First-principles data

Ba1 O6 Pb2 Zr1 in #99 by WC (remark: doubtful: it includes the strain energy of another functional's geometry) => formation energy -2.13 eV/atom
Cu2 In2 S5 Zn1 in #1 by HSEsol => calculated E_gap 0.90 eV